Computed values

N12 predicts that a neutral Ga interstitial in Ga2Al3BAs6 [Cm] (72-atom cell) has a theoretical HOMO-LUMO energy gap ΔEHL of 0.134 eV.